Computed values

- IrRhZnAl [F-43m], -2.4% biaxial strain in the (110) plane: HSE06 calculated band gap Eg 0.0 eV
- Rb2CsKAg4S4 [C2/m], +2% biaxial strain in the (100) plane: HISS atomic volume 28 A^3/atom
- YScAu2Ga2 [P-3m1], on the lattice of YScCu2Ga2: MGGAC calculated band gap Eg 0.0 eV
- B3 magnesium selenide: LDA atomic volume 25 A^3/atom
- CoNiCuAl3 [P3m1]: r2SCAN resistivity ρ at 300 K 8 μΩ·cm
- SnWSe2Te2 [P3m1]: LDA DOS near EF (about ±0.2 eV) 0.288 states/eV per atom
- RbYRuH6 [F-43m], on the lattice of KYRuH6: r2SCAN total (electronic + ionic) dielectric constant 21
- Al2AsSb [P3m1], at 0.5 GPa: HSE06 calculated direct gap Eg,dir 0.995 eV
- MgLu3Y2 [P4/mmm]: SevenNet-l3i5 (machine-learned potential) shear modulus (VRH average) 15.52 GPa, VRH Young's modulus 41.92 GPa, elastic constant C11 62.15 GPa, elastic constant C12 34.25 GPa, elastic constant C13 41.97 GPa, elastic constant C33 60.87 GPa
- Mg2CdSc6In3 [C2/m], +2.4% biaxial strain in the (100) plane: AM05 DOS near EF (about ±0.4 eV) 0.916 states/eV per atom
- MgSn2GeO4 [I4mm]: LDA (remark: doubtful: it includes the strain energy of another functional's geometry) mixing enthalpy with respect to I4mm MgSn3O4 and I4mm MgGe3O4 9.253 meV per atom
- Mg6Zn2N [Fm-3m]: rev-vdW-DF2 DOS near EF (about ±0.2 eV) 0.332 states/eV per atom
- Ba3SSe2 [C2/c], on the lattice of Pb3SSe2: r²SCANh calculated band gap Eg 2.4 eV
- NbRuO4 [Cmmm]: HSE06 (remark: doubtful: the cells may be in different spin or electronic states, so their differences needn't come from the stated change) E_f -1.9 eV atom⁻¹
- In4BP3Sb2 [Cm]: PET-MAD-S 1.6+D3(BJ) (machine-learned potential) atomic volume 25 A^3/atom
- Zn4Se3SF4 [P1]: PBEsol shear modulus (VRH average) 9.41 GPa, VRH Young's modulus 23.40 GPa, maximum zone-centre vibrational frequency of the computational cell 503.5 cm⁻¹, mixing enthalpy with respect to C2 ZnSeF and C2 ZnSF 2.488 meV per atom, isotropic Poisson ratio (VRH) 0.244, vL (polycrystal) 2.610 km/s
- Al4N2PAs [Pmm2]: MACE-MPA-0 (machine-learned potential) (remark: doubtful: it relaxed to a cell whose proportions differ from the given one's by over 8%) maximum zone-centre vibrational frequency of the computational cell 561.9 cm⁻¹
- AlO (aluminum monoxide) [Immm]: r²SCAN+D3(BJ)-ATM maximum zone-centre vibrational frequency of the computational cell 734.1 cm⁻¹
- NaScBi2O6 [R3], -3% biaxial strain in the (0001) plane: N12 (remark: doubtful) ε∞ (isotropic average) 5.973, polarization-averaged long-wavelength refractive index 2.444
- TaWMoRh [P4mm]: r2SCAN atomic volume 16 A^3/atom
- Hf2CO [I41/amd]: PBEsol bulk modulus B 231 GPa
- V2MoRh [P4/mmm]: HSE06 atomic volume 14 A^3/atom
- PtNiCoAl3 [P4mm]: LDA atomic volume 12 A^3/atom
- Ag2PtF6 [R-3], +0.75% shear strain between [1-100] and [0001]: r2SCAN total (electronic + ionic) dielectric constant 6